Calculated properties

* Ga<sub>0.75</sub>In<sub>0.25</sub>Se (P-6m2), randomly substituted solid solution: r²SCAN+rVV10 ΔH<sub>f</sub> -0.7 eV atom⁻¹